A sheet of VSnS4 [P2/m] (1 layer) was studied in LDA, where its net spin moment equals 0.10 μB/atom. Within GGA-PBEsol, the (110) surface plane of rock-salt SeSr (8.8 Å film) is found to have an IP of 4.22 eV. Mo2TaW [P2/m, No. 10] was studied in GGA-PBE, where its electronic density of states near the Fermi level (within about 0.4 eV) equals 0.472 states/eV per atom, its Hill-averaged shear modulus GH equals 114.4 GPa, its VRH Young's modulus equals 298.8 GPa and its νH equals 0.306. Within GGA-PBE, rock-salt PSc [Fm-3m, No. 225] (remark: doubtful) is found to have an electronic density of states near the Fermi level (within about 0.4 eV) of 0.134 states/eV per atom. A neutral Be-on-Ge antisite in Be2GeLi2S [P4mm, No. 99] (24-atom cell, from the pure elements) was studied in LDA (remark: doubtful: it includes the strain energy of another functional's geometry), where its E_form equals 2.45 eV. Al3AsSb2 [Imm2] was studied in PET-OMat-S (machine-learned potential), where its wavenumber of the lowest-lying optical phonon at the Brillouin zone centre (negative if imaginary) equals 65.54 1/cm. Within GGA-PBE, a neutral Zn monovacancy (site 2 of 2) in MgO3Zn2 [P3m1, No. 156] (under +0.75% of biaxial strain in the (0001) plane ({111} on the underlying cubic axes), 24-atom cell) is found to have an average outward relaxation of the first-neighbor shell around the defect of 0.204 Å and a maximum change in position of a host atom of 0.224 Å. A neutral interstitial Cu atom in AlAs5Ga3In [P1, No. 1] (30-atom cell) was studied in GGA-PBE, where its computed E_gap (HOMO-LUMO) equals 0.000 eV. Within HSE, the (010) surface plane of AsIn3PSb [Cm, No. 8] (8.7 Å film) is found to have a conduction band minimum below the vacuum level of 3.64 eV. Within GGA-PBE, the (110) surface of NiCu5 [C2/m] (9.8 Å film) is found to have a workfunction of 4.50 eV. Zn [Fm-3m, No. 225] was studied in GGA-PBE, where its electronic density of states near the Fermi level (within about 0.2 eV) equals 0.314 states/eV per atom. Within GGA-PBE, the (110) surface plane of B1 CdO (15.2 Å film) is found to have an E_surf of 1.15 J/m2. Measurements on CdO (Fm-3m) find a mean surface energy of 0.5 J/m² (rough surface enthalpy from heat of dissolution of powder, heat of solution calorimetry). Ag4BrCl3 [Pm-3m] was studied in LDA (remark: doubtful: it includes the strain energy of another functional's geometry), where its E_mix (ref. AgBr and AgCl, both Fm-3m) equals 6.983 meV/atom. The (010) surface plane of CdMg2O4Zn [Cm, No. 8] (6.7 Å film) was studied in MACE-MPA-0 (machine-learned potential), where its E_surf equals 0.98 J/m2. An atomically thin sheet of PtS4Sn [C2/m, No. 12] (1 layer) was studied in LDA, where its IP equals 6.26 eV. Within LDA, the (001) surface plane of MoSi6Ti2 [C222, No. 21] (13.0 Å film) is found to have an electronic density of states near the Fermi level (within about 0.2 eV) of 0.611 states/eV per atom.